First-principles data

At the r²SCAN + T-matrix and Boltzmann transport level, interstitial Mg in alpha-Ga2O3 (space group R-3c) (charge +2, no free-carrier scattering, 1e20 defects/cm³, averaged over directions) (remark: this method missed its lab check on dopants that give free carriers; the defect's scattering is probably a little low) shows a reduction of the lattice thermal conductivity at 300 K of 18 % and an added thermal resistivity at 300 K of 13 m K/kW.

At the HSE06 (partly with r²SCAN force constants) + T-matrix and Boltzmann transport level, Zr on B's site in BN (space group F-43m) (neutral, 1 unpaired electron, 1e20 defects/cm³) (remark: the same calculation in r2SCAN missed its lab check; leaves out scattering by the defect's spin or reorientation; from a small supercell, whose images affect the defect strongly; the force constants are rough) shows a reduction of the lattice thermal conductivity at 300 K of 70 % and an added thermal resistivity at 300 K of 2.6 m K/kW.

According to PBEsol (partly with r²SCAN force constants) + T-matrix and Boltzmann transport, a vanadium dopant on an In site in wurtzite InN (space group P6₃mc) (charge +2, no free-carrier scattering, 1e20 defects/cm³, averaged over directions) (remark: the same calculation in r2SCAN missed its lab check on dopants that give free carriers; the defect's scattering is probably a little low; the change in the bonds probably reaches beyond the atoms calculated; from a small supercell, whose images affect the defect strongly; the host's gap nearly or wholly closes in this functional) has a reduction of the lattice thermal conductivity at 300 K of 50 % and an added thermal resistivity at 300 K of 9.0 m K/kW.

At the PBEsol (partly with r²SCAN force constants) + T-matrix and Boltzmann transport level, a Ti interstitial defect in ZB GaAs (charge +1, 3 unpaired electrons, no free-carrier scattering, 1e20 defects/cm³) (remark: the same calculation in r2SCAN missed its lab check on dopants that give free carriers; the defect's scattering is probably a little low; leaves out scattering by the defect's spin or reorientation) shows a reduction of the lattice thermal conductivity at 300 K of 33 % and an added thermal resistivity at 300 K of 13 m K/kW.